Simulation summary

triclinic GaBrI₂ in P-1, no. 2, at 4 gigapascals | r2SCAN+D3(BJ) (remark: without LO-TO splitting) | highest-frequency Γ mode without LO–TO splitting: 302 cm^-1